First-principles data

## C3FLi3Mn2O9 [Cc]
r²SCAN+U results
bulk modulus: 68 GPa